Crystal & System & Theory & Remark & Result \\
\hline
reaction ZrCpCl* → Zr(Cp)* + Cl* on Al-terminated D023-ZrAl3(110) & - & harmonic transition-state theory on optB88-vdW//rev-vdW-DF2 & the same calculation in rev-vdW-DF2 missed its lab check on barriers & log10 of the forward rate constant in s⁻¹ at 200 °C 7.5; log10 of the forward rate constant in s⁻¹ at 300 °C 8.5; log10 of the forward rate constant in s⁻¹ at 400 °C 9.2; log10 of the backward rate constant in site⁻¹ s⁻¹ at 300 °C and unit coverages 7.4 \\
reaction AlH3(N(CH3)3)* → AlH2(N(CH3)3)* + H* on Al-terminated RuAl(100) precovered with 1.9 chd per nm² & 1.61 nm² cell, chd: 1,3-cyclohexadiene & harmonic transition-state theory on r²SCAN+rVV10//rev-vdW-DF2 & the same calculation in rev-vdW-DF2 missed its lab check on clean surfaces' barriers; may be too fast, as any rise to the separated fragments isn't counted & log10 of the forward rate constant in s⁻¹ at 200 °C 4.6; log10 of the forward rate constant in s⁻¹ at 300 °C 6.2; log10 of the forward rate constant in s⁻¹ at 400 °C 7.2; log10(reaction probability per collision from the gas) at 300 °C, site blocking by the layer ignored 0.0 \\
the reaction CH3C* → CH2C* + H* on Hf/N-terminated HfN(100) & - & harmonic transition-state theory on rev-vdW-DF2 & this method missed its lab check on barriers & log10 of the forward rate constant in s⁻¹ at 200 °C 6.5; log10 of the forward rate constant in s⁻¹ at 300 °C 7.6; log10 of the forward rate constant in s⁻¹ at 400 °C 8.3; log10 of the backward rate constant in site⁻¹ s⁻¹ at 300 °C and unit coverages 5.3 \\
reaction Al(acac)Cl2* → Al(acac)Cl* + Cl* on Al-terminated Ni2Al3(10-11) & acac: acetylacetonate & harmonic transition-state theory on RPBE//rev-vdW-DF2 & - & log10 of the forward rate constant in s⁻¹ at 200 °C 11.9; log10 of the forward rate constant in s⁻¹ at 300 °C 12.0; log10 of the forward rate constant in s⁻¹ at 400 °C 12.1; log10 of the backward rate constant in site⁻¹ s⁻¹ at 300 °C and unit coverages 8.0; log10 γ at 300 °C, γ = reaction probability per gas-surface collision 0.0 \\
the reaction Ir(MeCp)(cod)* → Ir(cod)* + (MeCp)* on Ir(211) precovered with 5.5 H per nm² & 1.82 nm² cell, cod: 1,5-cyclooctadiene & harmonic transition-state theory on optB88-vdW//rev-vdW-DF2 & the same calculation in rev-vdW-DF2 missed its lab check on clean surfaces' barriers; an adsorbate's ring lies on the surface, and has nearly left its metal; may be too fast, as any rise to the separated fragments isn't counted & log10 of the forward rate constant in s⁻¹ at 200 °C 12.1; log10 of the forward rate constant in s⁻¹ at 300 °C 12.2; log10 of the forward rate constant in s⁻¹ at 400 °C 12.2 \\
SiClN(CH3)2* fragmentation step giving N(CH3)2* + SiCl* on a CoSi2(110) slab with an Co/Si mixed termination & - & harmonic transition-state theory on r²SCAN+rVV10//rev-vdW-DF2 & the same calculation in rev-vdW-DF2 missed its lab check on barriers & log10 of the forward rate constant in s⁻¹ at 200 °C 7.2; log10 of the forward rate constant in s⁻¹ at 300 °C 8.3; log10 of the forward rate constant in s⁻¹ at 400 °C 9.0; log10 of the backward rate constant in site⁻¹ s⁻¹ at 300 °C and unit coverages 0.4 \\
the reaction CH3CCHC(CH3)O* → CH3CCHCCH3* + O* on Al/Cu-terminated θ-CuAl2(101) & - & harmonic transition-state theory on optB88-vdW//rev-vdW-DF2 & the same calculation in rev-vdW-DF2 missed its lab check on barriers; the surface itself rearranges & log10 of the forward rate constant in s⁻¹ at 200 °C 8.1; log10 of the forward rate constant in s⁻¹ at 300 °C 9.1; log10 of the forward rate constant in s⁻¹ at 400 °C 9.9; log10 of the backward rate constant in site⁻¹ s⁻¹ at 300 °C and unit coverages -1.8 \\
the reaction Me-amd* + O* → CH3NC(CH3)NCH2* + OH* on Cu(111) & Me-amd: N,N'-dimethylacetamidinate & harmonic transition-state theory on optB88-vdW//rev-vdW-DF2 & the same calculation in rev-vdW-DF2 missed its lab check on barriers & log10 k_fwd (s⁻¹ per site, unit coverages) at 200 °C 4.1; log10 k_fwd (s⁻¹ per site, unit coverages) at 300 °C 5.5; log10 k_fwd (s⁻¹ per site, unit coverages) at 400 °C 6.5; log10 of the backward rate constant in site⁻¹ s⁻¹ at 300 °C and unit coverages 6.2 \\